First-principles data

Within hybrid DFT (HSE06), the (112̄0) surface of Cd1 Pb2 S1 Te2 (P3̄m1) (4.3 Å film) is found to have a calculated lowest direct bandgap of 1.987 eV. The (10-10) surface of Ba2Ag3In6 (P-62m) (14.9 Å film) was studied in DFT (r2SCAN), where its D(E) averaged from about 0.2 eV below to about 0.2 eV above E_F equals 0.356 states/eV per atom. A sheet of BSe (Fmm2) (1 layer) was studied in rVV10, where its E_vac − E_CBM equals 3.1 eV. Sr on the Ca site (Sr_Ca) in B2 Ca2 O7 Si1 (P4̄2₁m) (1 in 8) was studied in DD-r²SCANH, where its calculated maximum gap around the Fermi energy equals 9.450 eV and its calculated HOMO-LUMO gap equals 9.450 eV.